Calculated properties

1. gas-phase dissociative electron attachment e⁻ + Sn(vinyl)2 → Sn(vinyl)⁻ + C2H3: PBE0-D3(BJ)//ωB97X-D3(BJ) (remark: not checked against measurements) Eth (thermochemical, 0 K) 1.61 eV
2. gas-phase dissociation P(iPr)Cl2 → P(iPr)Cl + Cl: B2GP-PLYP-D3(BJ)//ωB97X-D3(BJ) (remark: not checked against measurements) bond dissociation energy at 0 K 3.39 eV
3. second transition state in the aqueous cleavage of the Si-H bond of Si(SiH3)3-H (a cluster model of silicon) by water (helped by HF), 3 further explicit waters, etchant at 1 mol/L, associative path; at this point: Si-H breaks and H transfer: ωB97M-V/SMD//B3LYP-D4 Si-H Wiberg bond order (bond to the leaving group) 0.44, intrinsic atomic orbital partial charge on the central silicon atom 0.34 e, leaving H atom charge (IAO) -0.32 e
4. (001)-(2×1) surface of Si, clean away from the reaction site, reaction Cl* + H* → HCl(g) (recombinative desorption) at neighbouring atoms of two dimers in one row (Si-Cl and C-H), 2.36 nm² surface cell: transition-state theory on r2SCAN+rVV10 (remark: this method missed its lab check on barriers; a higher saddle may lie on the way; a state with two lone dangling bonds may have a lower, spin-polarized form; other bonds change too; the products lie above the transition state; the surface rearranged as it relaxed) log10[k(400 °C)/s⁻¹] -4.4, log10[k(600 °C)/s⁻¹] -0.1, log10[k(800 °C)/s⁻¹] 2.5, log10[k(1000 °C)/s⁻¹] 4.4
5. underdense amorphous InGaZnO4 of density 5.53 g/cm³, Zn atom (neighbours O at 1.89, 1.99 and 2.00 Å; H at 1.63 Å; nearest metal Zn at 2.77 Å; 1.63 Å from the defect) at interstitial H (charge -1; as H on metal; nearest metals Zn at 1.6 Å, Zn at 1.7 Å, Zn at 2.5 Å, Zn at 2.9 Å and Zn at 3.1 Å): r2SCAN ΔSCF (remark: not checked against measurements; a learned potential made the glass; usually not the lowest form at this charge; includes a lasting rearrangement of the glass; without the cell's charged background, about 0.2 eV higher per unit of positive charge) Zn 2p chemical shift in binding energy, referenced to the average of all Zn sites in the defect-free film 0.14 eV
6. gas-phase dissociation GeH3(NHtBu) → GeH3 + NHtBu: ωB97M-V//ωB97X-D3(BJ) (remark: not checked against measurements) bond dissociation energy at 0 K 3.28 eV
7. atomic F adsorbed on α-quartz SiO2(0001) with 9.7 geminal silanols per nm², surface coverage 0.70 /nm²: r2SCAN+rVV10 (remark: a bond of the surface opens) min. d(F–Si), adsorbate F to surface Si 1.60 Å, minimum H-bond length, surface O-H···F (H···acceptor distance) 1.90 Å
8. the gas-phase reaction Al(C2H5)2Cl → Al(C2H5)2 + Cl: a collision-limit estimate on r2SCAN-D4//PBE0-D3(BJ) with Lindemann falloff (remark: not checked against measurements) lg(k_upper / s⁻¹) at 300 °C, 100 Pa of N2 -29.2
9. a 2-atom Ru cluster on β-Si3N4(10-10) with 4.5 NH2 and 4.5 NH per nm², unreacted with the surface: r2SCAN+rVV10 (remark: this method missed its lab check; may include a change of the surface itself; a lower flat form between the capping groups may have been missed) energy of the heaped or upright form less the flat-lying form -0.01 eV
10. C_ad on Mo(110): RPBE//rev-vdW-DF2 (remark: the same calculation in rev-vdW-DF2 missed its lab check) ΔE_form (ref. CH4(g) and H2(g)) 1.28 eV
11. gaseous Mn(EtCp)⁺, sextet, cation of: (ethylcyclopentadienyl)manganese: ωB97X-D3(BJ) Hirshfeld charge on Mn 0.70 e, Hirshfeld charge on the EtCp ligand 0.30 e, Hirshfeld Nα − Nβ for the Mn atom 4.59, Hirshfeld spin population on the ethylcyclopentadienyl ligand 0.41
12. amorphous HfO2 surface with OH at an areal density of 6.7 nm⁻², surface Hf atom (bonded to 6 O, and to Cl of the adsorbate; 1.4 Å below the adsorbate-free surface's top heavy atom) beside reacted MoOCl4 (split into Cl3MoO (on O) and Cl (on Hf)), at a coverage of 0.84/nm²: PBEsol ΔSCF on r2SCAN+rVV10 geometries (remark: its lab check passed, but had no case like this; one small patch, and a learned potential made the glass; its calibration, in a metal, may not carry over; other products may be lower; less sure for a transition metal in a compound) BE(Hf 4f7/2) relative to E_vac of the surface prior to adsorption (single-line experimental calibration) 20.88 eV
13. amorphous In-Ga-Zn oxide (In:Ga:Zn = 4:1:1), H atom (of a hydroxyl; nearest O at 0.973 and 2.50 Å; its O has In at 2.12 Å (which has 6 O), Zn at 2.13 Å (5 O), In at 2.31 Å (6 O)) at interstitial H (charge -1; as a hydroxyl; nearest metals In at 2.5 Å, Zn at 2.6 Å, In at 2.7 Å, In at 2.7 Å and In at 3.0 Å): HSE06 on r2SCAN geometries (remark: such values missed their lab check, which had only other elements; a learned potential made the glass; it may ionize in a larger cell; metals trap two of the electrons, and in HSE06 such forms are almost never as stable as charge +1) ²H quadrupole coupling constant C_Q 0.276 MHz, quadrupole asymmetry parameter η 0.05
14. hydrolysis of Si(OSiH3)(OH)F–OSiH3 (a cluster mimicking SiO2) at the Si–O bond promoted by H3PO4(aq), 1 M etchant, 3 more waters treated explicitly, associative channel: ωB97M-V/SMD//B3LYP-D4 (remark: this method missed its lab check) relative Gibbs energy of the post-reaction complex (25 °C, separated reactants as zero) 28.7 kJ/mol
15. ZrO2:Gd,Ta (12.5 and 12.5 cat%, respectively) in the monoclinic P21/c phase, zero pressure, one Zr24Gd4Ta4O64 SQS: LDA (remark: not checked against measurements) average ion-clamped dielectric constant ε∞ 5.34
16. C (space group Fd-3m), H on C's site, neutral, 1 unpaired electron, H relaxed off the site, 1e20 defects/cm³: PBEsol (partly with r2SCAN force constants) + T-matrix and Boltzmann transport (remark: the same calculation in r2SCAN missed its lab check; leaves out scattering by the defect's spin or reorientation; from a small supercell, whose images affect the defect strongly) lattice thermal conductivity κL at 300 K for a boundary mean free path of 20 nm 61.4 W/(m K), lattice thermal conductivity κL at 300 K for a boundary mean free path of 100 nm 151 W/(m K), lattice thermal conductivity κL at 300 K for a boundary mean free path of 1000 nm 272 W/(m K)
17. H-occupied O vacancy in amorphous In-Zn oxide with In:Zn = 5:1, site-averaged value: HSE06 (remark: a learned potential made the glass; not checked against measurements; the RPA puts such levels lower in energy; leaves out sites that trap nothing, so probably too deep for the whole film; some of its traps are shallow in r2SCAN, and may ionise in a larger cell) transition level (+/-) below Ec -1.12 eV, trap depth below EC of the (+1/-1) level, after any downhill migration hop in each charge state -1.32 eV
18. Ru(0001) with 1.0 F/nm² on the terrace, etch step *RuO + *F → RuOF(g) (the Ru is an adatom, and takes F from the terrace), 1.01 nm² surface cell: RPBE//r2SCAN+rVV10 (remark: not checked against measurements; a higher saddle may lie on the way; a structure isn't fully relaxed; its electronic state is in doubt; the open-shell product is less sure; the saddle may be that of another motion) largest cumulative energy rise from any state to a later one on the reaction and desorption pathway 3.60 eV
19. zincblende InP, indium–phosphorus divacancy (V_In–V_P), global-minimum configuration found for each charge state: DD-r2SCAN defect relaxation volume for q = 0 -1.9 Å³, formation energy sensitivity to equibiaxial tensile strain in the (001) plane for the defect with charge 0, ∂E_form/∂ε 8 meV/%, lowest slope of formation energy vs. tensile strain among defect orientations, uniaxial stress along [110], charge 0 -7 meV/%, strain derivative of the defect formation energy for uniaxial stress along [110] (tensile strain positive), charge state 0, maximum over defect orientations 15 meV/%
20. wurtzite GaN, N self-interstitial neighboring a N self-interstitial (N_i–N_i), +1 charge state, S = 1/2, symmetry close to C1: r2SCAN on HSE06 geometries net spin magnetization summed over all Ga sites 0.07 electrons, net spin magnetization summed over all N sites 0.93 electrons
21. gaseous NbFCl3⁻, triplet, anion of: trichlorofluoroniobium: ωB97X-D3(BJ) zero-point vibrational energy (ZPVE) 0.128 eV, lowest harmonic vibrational frequency 54 1/cm, largest harmonic wavenumber 580 1/cm
22. Br-substituted ZnO (P63mc, O-site dopant fraction 6.25%, dopant concentration 2.6×10²¹ cm⁻³), periodic charge-neutral doping, pristine r2SCAN lattice constants, SOC not included: LAK on r2SCAN geometries (remark: not checked against measurements; the Fermi level is uncertain) Fermi level relative to the conduction band minimum 1.661 eV
23. Al2SiO5 (amorphous), one triplet O2 molecule, site: one cell's bottleneck, ring: 4 Al, 2 Si, 6 O, center to nearest atom of undisturbed glass: 1.77 Å, shortest contact: O–O 2.41 Å: r2SCAN+rVV10 (remark: not checked against measurements; a learned potential made the glass; the search can miss sites where the gas takes an electron or reacts) permeation energy barrier ΔE_perm (top of the easiest pathway through the glass, with the free gas as zero) 1.65 eV, diffusion activation energy ED (maximum along the most favourable pathway through the glass, measured from the most stable site) 1.66 eV, zero-point contribution to the permeation barrier 0.06 eV
24. amorphous In-Ga-Zn oxide (In:Ga:Zn = 2:1:2), Zn atom (bonded to 4 O; 3.48 Å from the defect) at an O vacancy (charge +2; the missing O was bonded to 1 In, 1 Ga and 1 Zn; nearest metals Zn at 2.3 Å, Ga at 2.7 Å, In at 3.0 Å, In at 3.1 Å and Ga at 3.4 Å): LAK on r2SCAN geometries (remark: such values missed their lab check; a learned potential made the glass) ⁶⁷Zn quadrupole coupling C_Q (eQV_zz/h) -23.8 MHz